## niobium molybdenum sulfide NbMoS4 (P-6m2), Ta substituting for Mo, site fraction 1/4
MACE-MPA-0 (machine-learned potential) results
remark: doubtful: it includes the strain energy of another functional's geometry
ΔE_sub: -0.69 eV